Computed values

In6MoO12 [R-3] was studied in r²SCAN (remark: without LO-TO splitting), where its highest-frequency Γ mode without LO–TO splitting equals 783 cm^-1.